With PBEsol ΔSCF on r²SCAN+rVV10 geometries, we obtain for an O atom (bonded to C) of intact adsorbed CO2 on non-crystalline HfO2 carrying 6.7 fluorine atoms per nm² of surface (coverage 0.84 per nm²) (remark: not checked against measurements; one small patch, and a learned potential made the glass; the surface is metastable, as it has a lower form; a bond of the surface opens; less sure, as electrons probably drifted into a level that the hole pulls down) an O 1s binding energy shift relative to O bonded to C in gas-phase CO2 of -0.27 eV.
With optB88-vdW on rev-vdW-DF2 geometries, we obtain for an ordered monolayer of the phosphonic acid C2H7O3P (R-PO(OH)2 → RPO3H* + ½ H2, R = ethyl) on (111) face of bare nickel (3.21 molecules per nm², 1 per cell) (remark: not checked against measurements) a SAM formation energy per molecule vs the unfunctionalized surface and gas-phase precursor (negative if exothermic) of -1.74 eV.
With DFT-r2SCAN, we obtain for an O atom (bonded to 2 In and 1 Ga at 1.95 to 2.11 Å) in a-In-Ga-O (cation ratio In:Ga = 3:1) (defect-free, quenched sample 7) (remark: such values missed their lab check; a learned potential made the glass) a ¹⁷O quadrupolar coupling constant C_Q of 4.57 MHz and an electric field gradient asymmetry parameter of 0.08.
Calculations on Gd-substituted Pbca HfO2 (antipolar orthorhombic), Gd/(all cations) = 6.25%, compensating O vacancy site fraction = 1.56% (clamped to the polar phase's (111) plane at +1% biaxial strain, in its own lowest orientation, one quasi-random Hf30Gd2O63 cell) with HSE06 on r²SCAN+rVV10 geometries (remark: not checked against measurements) yield an energy relative to the polar orthorhombic Pca2_1 film of -10.1 meV per formula unit.